formula & symmetry & case & method & remark & result \\
\hline
beta-gallium oxide & - & selenium dopant on an oxygen site, O site in a shell of 3 Ga, mean radius 1.91 Å, charge states +1 and 0 with net moments of 1 μB and 0 μB respectively & HSE06 & one charge is never the lowest (negative U); the host also self-traps holes; such energies were too low in their lab check & vertical optical emission energy, defect to valence band, charge 0 before capture 0.51 eV; vertical absorption energy for exciting a valence band electron to the defect at charge +1 2.56 eV \\
α-cristobalite SiO2(101) with 4.9 single silanols per nm² & - & C atom (in C2H6GaO3; bonded to 3 H and Ga) of the adsorbed product of the step O-GaMe2* + O3 → O-GaMe(OOOMe)* (earlier: GaMe3 binds at O-H and loses Me as CH4), coverage 0.61 per nm² & r2SCAN ΔSCF on r2SCAN+rVV10 geometries & its lab check passed, but had no case like this; the product may have lower forms & E_B(C 1s) (adsorbate-free surface E_vac = 0, calibrated to one experimental line) 289.82 eV \\
a-InZnO (In:Zn = 1:2) & - & In atom (bonded to 5 O; 3.56 Å from the defect) at an O vacancy holding two H (charge 0; as two H on metals; the missing O was bonded to 2 In and 2 Zn; nearest metals In at 2.1 Å, Zn at 2.2 Å, Zn at 2.4 Å, In at 2.8 Å and Zn at 3.0 Å) & r²SCAN & such values missed their lab check, which had only other elements; a learned potential made the glass; includes a lasting rearrangement of the glass; the sign means little, as η is near 1 & quadrupole coupling constant C_Q of ¹¹⁵In -229 MHz; asymmetry parameter of the nuclear quadrupole interaction 0.90 \\
amorphous In-Ga oxide (In:Ga = 3:1) & - & H atom (neighbours Ga at 1.56 Å (which has 3 O), In at 2.36 Å (5 O), In at 2.39 Å (5 O); nearest O at 2.52 and 2.57 Å) at an O vacancy holding two H (charge +2; as one H on metal and a hydroxyl; the missing O was bonded to 2 In and 2 Ga; nearest metals Ga at 1.8 Å, In at 2.4 Å, Ga at 2.4 Å, In at 2.4 Å and Ga at 3.4 Å) & HSE06 on r2SCAN geometries & such values missed their lab check, which had only other elements; a learned potential made the glass & ²H quadrupole coupling C_Q (eQV_zz/h) 0.079 MHz; asymmetry parameter of the nuclear quadrupole interaction 0.20 \\
conversion of the ring species cyclo[C(CH₂CH₃)(SiCl₂)CHCHCHCH]* to cyclo[C(CH₂CH₃)(SiCl)CHCHCHCH]* with release of Cl* onto Co/Si-terminated CoSi₂(110) & - & - & rev-vdW-DF2 & not checked against measurements & reaction energy with each species adsorbed separately -0.02 eV \\
amorphous In-Zn oxide (In:Zn = 1:5) & - & O atom (bonded to 1 In and 3 Zn at 1.92 to 2.17 Å), defect-free, quenched sample 3 & HSE06 on r2SCAN geometries & such values missed their lab check; a learned potential made the glass & ¹⁷O C_Q 2.61 MHz \\
cubic gold & Fm3̄m, No. 225 & vacancy-mediated beryllium diffusion, on the Au sublattice, in a pair with one Au vacancy & RPBE on r2SCAN geometries & not checked against measurements & migration barrier in all three dimensions 0.14 eV; peak energy of the highest impurity–vacancy exchange step, measured from the most strongly bound impurity–vacancy pair 0.14 eV; E_b(solute–vacancy), with E_b > 0 for attraction 0.11 eV \\
As dangling bond (backed by one As, one Ga and one In) with added O near the interface of Al₂O₃ on As-terminated In₀.₅Ga₀.₅As(001) & - & depth 0.9 Å in the In₀.₅Ga₀.₅As, upper As-terminated (001) face against Al₂O₃, interface 1 & TASK & one site in one model; shallow levels aren't counted; a lower structure may be missing; the passivant also bonds to other atoms; the passivant doesn't stay bonded at the defect; the defect moves or rebonds away from this site & lowest-energy charge state with the Fermi level at the In₀.₅Ga₀.₅As valence band edge -1 e; most stable defect charge when the Fermi energy is at the bottom of the In₀.₅Ga₀.₅As conduction band -3 e \\
clean TiN(100) & - & C atom (in CH3Al; bonded to 3 H and Al, and to Ti of the surface) of the adsorbed product of the step AlMe2* → AlMe* + Me* (earlier: AlMe3 monomer dissociates at its bond to Me), adsorbate coverage of 0.86 per nm² & RPBE ΔSCF on r2SCAN+rVV10 geometries & not checked against measurements; the program warned about the relaxation's electronic state; the product may have lower forms & ΔBE(C 1s) vs. C bonded to 3 H and Al in AlMe3(g) (adsorbate-free surface work function added) -2.88 eV \\
shorted thin-film capacitor of wurtzite-structured ZnO(0001) with Hf-terminated HfN(111) as top and bottom electrodes & - & 8 cation planes thick, rock-salt HfN strained to fit the film, single domain, planes counted from the interface that the polarization points away from & r2SCAN+rVV10 & not checked against measurements; an interface reacted & mean net Bader charge on the cations of cation layer 1 0.32 e; mean net Bader charge on the cations of cation layer 2 1.26 e; mean net Bader charge on the cations of cation layer 3 1.27 e; mean net Bader charge on the cations of cation layer 4 1.27 e; mean net Bader charge on the cations of cation layer 5 1.27 e; mean net Bader charge on the cations of cation layer 6 1.27 e \\
amorphous In-Ga-Zn-O (In:Ga:Zn = 5:1:6) & - & Zn atom (neighbours O at 1.91, 1.93, 2.09 and 2.12 Å; nearest metal Zn at 2.80 Å), pristine, quenched model 7 & LAK ΔSCF on r2SCAN geometries & not checked against measurements; a learned potential made the glass & Zn 2p core-level binding energy shift relative to the Zn average in the defect-free film 0.59 eV \\
amorphous In-Ga-Zn-O (In:Ga:Zn = 2:1:3) & - & O atom (bonded to 1 In and 3 Zn; 2.61 Å from the defect) at an O vacancy holding one H (charge -1; as H on metal; the missing O was bonded to 3 In and 1 Zn; nearest metals In at 2.0 Å, In at 2.1 Å, Zn at 2.4 Å, Zn at 3.2 Å and Zn at 3.2 Å) & HSE06 on r2SCAN geometries & such values missed their lab check; a learned potential made the glass; it may ionize in a larger cell; metals trap two of the electrons, and in HSE06 such forms are almost never as stable as charge +1; includes a lasting rearrangement of the glass & ¹⁷O C_Q 2.58 MHz \\
monoclinic zirconia & P2₁/c, No. 14 & cadmium dopant on a zirconium site, charge -1, spin 1/2, about C1 symmetry, nucleus: Zr with 7 O at 2.10 to 2.17 Å, 2.1 Å from the atom with the most spin & r2SCAN on HSE06 geometries & this charge is never the stable one; the isotropic part is numerically unsure by about 3 MHz; the isotropic part lacks core polarization; in a test radical the isotropic part was over 25% off the all-electron value & a_iso(⁹¹Zr) 12.0 MHz \\
amorphous In-Ga-Zn oxide (In:Ga:Zn = 1:1:4) & - & O atom (bonded to 4 Zn; 2.98 Å from the defect) at interstitial H (charge +1; as a hydroxyl; nearest metals Zn at 2.4 Å, Ga at 2.4 Å, Zn at 2.6 Å, In at 2.7 Å and Ga at 2.8 Å) & LAK on r2SCAN geometries & such values missed their lab check; a learned potential made the glass; includes a lasting rearrangement of the glass & ¹⁷O C_Q 1.84 MHz \\
decomposition of SiH₃Cl* to SiH₂Cl* + H* over silicon-terminated tetragonal WSi₂(112) with preadsorbed oxygen (12.9 atoms/nm²) & - & lateral cell area: 1.24 nm² & RPBE//rev-vdW-DF2 & the surface itself rearranges; it may split as it lands; may include a further rebuilding of the surface; the reactant is unbound in this method, so this means little & transition-state energy relative to the adsorbed reactant 1.51 eV \\
Sb monomer at an A step (square microfacet) on Pd(111) & - & - & r2SCAN+rVV10 & the slab's magnetism may be an artefact & E(step foot) − E(terrace) -0.995 eV \\